DFT results

| crystal | space group | case | functional | remark | result |
|---|---|---|---|---|---|
| Rb2AgCrI6 | P-3m1 | - | r2SCAN0 | - | largest local magnetic moment (spin contribution) 3.339 Bohr magnetons |
| ordered Mg0.5Zn0.5Pd | P4/mmm | P4/mmm ordered phase, 33% dissimilar pairs | PBEsol | - | atomic volume 15 Å3/atom |
| HgVS2 | Pmc21 | no spin | LDA | doubtful: it includes the strain energy of another functional's geometry | energy relative to the solution obtained from ferromagnetic initial spins -27.54 meV per V atom |
| Cu3VS3Te | R3m | - | HSE06 | - | me* 1.75 m₀ |
| Au2Cu3 | R-3m | - | SOGGA | - | N(E) within ~0.2 eV of EF 0.304 states/eV per atom |
| MoAg | Pm-3m | - | HSE06 | - | calculated band-gap energy 0.0 eV |
| C10H10Cl4N2Pt | C2/m | P = 1.5 GPa | rVV10 | - | lowest zone-centre optic mode frequency (negative when imaginary) 53.55 1/cm |
| Y5NiSe4 | I4/m | - | r²SCAN | - | atomic volume 24 Å3/atom |